Computed values

| Crystal | Space group | System | expt. | Method | Remark | Result |
|---|---|---|---|---|---|---|
| GeSi2O6 | C2 | +2.4% uniaxial strain along [001] | - | DFT-PBE | doubtful | harmonic average of the effective mass of holes over crystal directions 3.631 m_e |
| Ba2TiSnO6 | P4/mmm | -1.5% biaxial strain in the (001) plane | - | PET-OMat-S (machine-learned potential) | - | cell volume per atom 14 Å³ per atom |
| wurtzite aluminium antimonide | - | -0.75% biaxial strain in the (0001) plane | unstrained AlSb (phase not stated): band gap = 1.6 eV (indirect, conduction minimum near X) | GW (G0W0 from LDA) | - | calculated energy gap 1.5 eV |
| In3GaAlSb5 | Cm | -3% biaxial strain in the (100) plane | - | DFT-PBE | - | strain energy per atom 16.18 meV/atom; direction-averaged in-plane stress σip (positive for tension) -2.611 GPa |
| WSTe | P6_3mc | - | - | GW (G0W0 from PBE) | - | calculated energy gap 0.8 eV |
| rock-salt chromium(III) nitride | - | - | density = 6.1 g/cm³ (B1, X-ray density), a = 4.138 Å (cubic) | DFT-PBEsol | not the ground state | calculated density 6.581 g cm⁻³; nearest-neighbor distance averaged over all atoms 2.027 Å; unit-cell parameter a 4.054 Å; avg. NN distance at the Cr site (6 neighbors) 2.027 Å |
| TaNb7C8 | Fmm2 | - | - | MACE-MPA-0 (machine-learned potential) | - | heat of formation -0.2 eV/atom |
| FePtNi6 | Fm-3m | +1% biaxial strain in the (111) plane | - | EAM (force field) | - | strain energy per atom 2.593 meV/atom; direction-averaged in-plane stress σip (positive for tension) 3.656 GPa |
| ZnSnO2 | P4mm | - | - | DFT (LDA) | - | calculated minimum direct band gap 1.821 eV |
| germanium disulphide (GeS2) | P4_2/nmc | - | - | DFT (LDA) | doubtful: it includes the strain energy of another functional's geometry | energy relative to the I-42d phase 22.11 meV/atom |
| Zr2S3Se | P3m1 | - | - | DFT (LDA) | - | conduction-band effective mass 0.62 m_e |
| LiNbO3-type zinc metagermanate | R3c | -1% biaxial strain in the (10-10) plane | - | DFT (LDA) | - | cell volume per atom 9 Å³ per atom |
| Al2AsSb | P-4m2 | - | - | PBE+D4 | - | harmonic average of the effective mass of holes over crystal directions 0.197 m_e; Voigt–Reuss–Hill shear modulus 35.14 GPa; E_Hill 88.74 GPa; elastic stiffness coefficient c11 116.4 GPa; elastic stiffness coefficient c12 24.52 GPa |
| Al4SbAs3 | P3m1 | - | - | DFT-PBEsol | - | elastic stiffness coefficient c13 33.85 GPa; elastic stiffness coefficient c33 136.5 GPa; elastic stiffness coefficient c44 27.85 GPa; Poisson's ratio from the Hill-averaged bulk and shear moduli 0.277; empirically estimated Vickers hardness 5.234 GPa; polycrystalline longitudinal sound velocity 5.395 km/s |
| YSc5N6 | Pmmm | - | - | DFT-r2SCAN | - | cell volume per atom 12 Å³ per atom |
| TiMoS3Se | P3m1 | - | - | PBE+D3(BJ) | - | calculated density 4.802 g cm⁻³; nearest-neighbor distance averaged over all atoms 2.428 Å; unit-cell parameter a 3.248 Å; lattice constant c 12.07 Å; avg. NN distance at the Ti site (6 neighbors) 2.463 Å |
| Hf2Zr2Se4Te3S | - | 2D slab, -1% uniaxial strain along a shortest lattice vector | - | DFT-PBEsol | - | in-plane transverse strain 0.254 % |
| Fe3NiO4 | Pmmm | -1% biaxial strain in the (001) plane | - | PET-OMat-S (machine-learned potential) | - | strain energy per atom 1.365 meV/atom; direction-averaged in-plane stress σip (positive for tension) -2.172 GPa |
| MoAg | Pm-3m | - | - | PET-OMat-S (machine-learned potential) | - | cell volume per atom 17 Å³ per atom |
| SnSi4C5 | Cm | - | - | GLLB-SC | - | harmonic average of the effective mass of holes over crystal directions 0.663 m_e |
| La2WTe6 | R-3 | at 1.5 GPa | - | DFT-PBE | - | cell volume per atom 30 Å³ per atom |
| CuOsCa2O6 | Fm-3m | - | - | DFT-r2SCAN | - | net spin moment 0.3 μB per atom |
| BaCaTi2O6 | Amm2 | - | - | DFT-PBE | - | cell volume per atom 13 Å³ per atom |
| rock-salt stannous selenide | Fm-3m | - | SnSe (Pnma): shear modulus = 9.7 GPa (ultrasonic pulse echo), Poisson's ratio = 0.37 (ultrasonic pulse echo); SnSe (α, Pnma): Young's modulus = 39 GPa | DFT (LDA) | - | Voigt–Reuss–Hill shear modulus 34.02 GPa; E_Hill 85.74 GPa; elastic stiffness coefficient c11 155.4 GPa; elastic stiffness coefficient c12 11.68 GPa; elastic stiffness coefficient c44 19.54 GPa; Poisson's ratio from the Hill-averaged bulk and shear moduli 0.260 |
| bismuth iron oxide (BiFeO3) | R3m | - | BiFeO3 (perovskite): saturation moment per atom = 0.01 μB (in a saturating field, 5 K, weak ferromagnetism of canted antiferromagnet, epitaxial film, SQUID magnetometry) | DFT-PBEsol | - | net spin moment 0.6 μB per atom |
| anhydrite (anhydrous calcium sulfate) | - | +1.6% uniaxial strain along [100] | - | DFT-r2SCAN | - | conduction-band effective mass 0.53 m_e |
| barium metastannate (BaSnO3) | Imma | -0.8% uniaxial strain along [001] | unstrained BaSnO3 (perovskite, Pm-3m): band gap = 3.1 eV | HSE06@PBE | - | calculated energy gap 2.6 eV |
| Na2CaH2Cl2 | P4/mmm | - | - | PBE+D3(BJ) | - | harmonic average of the effective mass of holes over crystal directions 1.122 m_e |
| Ge2SeTe | Cm | - | - | DFT-PBEsol | - | cell volume per atom 24 Å³ per atom |
| Cd4SnSiO8 | P2/m | - | - | MACE-MPA-0 (machine-learned potential) | - | lowest optical phonon frequency at Γ (imaginary shown as negative) -191.6 cm^-1 |
| aluminum orthoniobate (AlNbO4) | P2_1 | - | - | SevenNet-0 (machine-learned potential) | - | lowest optical phonon frequency at Γ (imaginary shown as negative) 88.66 cm^-1 |
| HfMoCN | P3m1 | +2.25% shear strain between [11-20] and [0001] | - | optB88-vdW | - | calculated energy gap 0.0 eV |